Cs₂VBr₆ in Fm3̄m was studied in PBEsol+DMFT, where its maximum PM-phase persistent d-shell moment equals 1.124 μ_B and its max. instantaneous d moment equals 1.744 μ_B. Within r²SCAN, Te_{S} (next to 1 Sn and 2 Ti) in a sheet of Hf₂Ti₂SnS₁₀ (1 in 30) is found to have a substitutional energy of 0.90 eV. Within HISS, Li_{Pd} (next to 4 Ag, 2 La and 6 Pd) in LaPd₅Ag₂ in C2/m (1 in 20) (remark: doubtful: the average over energy may be far from the value at the Fermi level itself, and can even change the other way) is found to have an electronic DOS in a window of about ±0.4 eV centered on the Fermi energy of 0.164 states/eV per atom. Within r²SCAN, neutral V_{Zn} (next to 3 Au, 4 Cu, 1 Ni and 6 Zn) in NiAuCu₂Zn₄ in R3̄m (32-atom cell) (remark: doubtful: a label or description may not fit the structure that was computed) is found to have an average outward relaxation of the first-neighbor shell around the defect of -0.043 Å. GdCoSi₃ in I4mm was studied in PBEsol+SOC, where its theoretical band gap equals 0.00 eV. Within r²SCAN, Al_{Mo} in a sheet of MoTe₂ (25% Al) (remark: doubtful: the moment doesn't fit the electron count, so bands are partly filled on this k-mesh) is found to have a theoretical ε(lowest unoccupied) − ε(highest occupied) of 0.000 eV. Within WC, a neutral Mo interstitial in K2MoO3S in C2/m (28-atom cell) is found to have a total magnetic moment per cell of 2 μ_B and a maximum local spin moment of 1.566 μ_B. the Zr₂VC (112̄0) surface in P6₃/mmc (4.8 Å film) was studied in PBEsol, where its net magnetization equals 0.00 μB per atom. Within HSE06, the (110) surface of NiAlP in F-43m (7.7 Å film) is found to have a work function Φ of 4.35 eV. Neutral Hᵢ in TiNi₄Au in F4̄3m (24-atom cell, from the pure elements) was studied in r2SCAN+rVV10, where its ΔEf equals 0.33 eV. the Ti₂NbIn (001) surface in Cmcm (4.7 Å film) was studied in HSE06, where its theoretical band gap equals 0.00 eV. Zr₃NbAl₂C₂ in P3m1 was studied in HSE06 (remark: doubtful: it includes the strain energy of another functional's geometry), where its formation energy from the elements equals -0.76 eV atom⁻¹. MgBe₂Se₃ in Cc was studied in HSEsol, where its theoretical lowest direct bandgap equals 3.729 eV. The (110) surface of VMo in Fd-3m (12.9 Å film) was studied in PBEsol, where its electronic DOS in a window of about ±0.2 eV centered on the Fermi energy equals 0.963 states/eV per atom. The (100) surface of Zr2AuAg in I4/mmm (8.5 Å film) was studied in mTASK, where its work function Φ equals 2.90 eV. Cr_{Si} in Mg₂SiO₄ in P3̄m1 (1 in 6) was studied in r²SCAN, where its total magnetic moment per cell equals 2 μ_B. Within TM, the HfZr₂C₃ (101̄0) surface in P3̄m1 (5.7 Å film) is found to have an electronic DOS in a window of about ±0.2 eV centered on the Fermi energy of 0.608 states/eV per atom. The (010) surface of Y6RhZn5 in Cmmm (14.8 Å film) was studied in optPBE-vdW, where its theoretical band gap equals 0.00 eV. Within optPBE-vdW, HfGa₂Al₃ in P4̄m2 is found to have an electronic DOS in a window of about ±0.4 eV centered on the Fermi energy of 0.382 states/eV per atom. Within HSE06, neutral V_{Al} (site 3 of 3) in TiRh₄Al₃ in P4/mmm (32-atom cell, from the pure elements) (remark: doubtful: it includes the strain energy of another functional's geometry) is found to have a ΔEf of 2.02 eV. PtBi2 in Pnnm was studied in PBEsol, where its compression modulus equals 91 GPa. Within TASK, the LaSeCl (100) surface in Pnma (18.8 Å film) is found to have an ionization potential of 5.98 eV. ScRuNiZn in F4̄3m was studied in PBEsol, where its formation energy from the elements equals -0.30 eV atom⁻¹. Neutral V_{S} (site 2 of 3) in HgZn₄S₃Te₂ in Cm (30-atom cell, from the pure elements) was studied in LDA (remark: doubtful: it includes the strain energy of another functional's geometry), where its ΔEf equals 3.84 eV.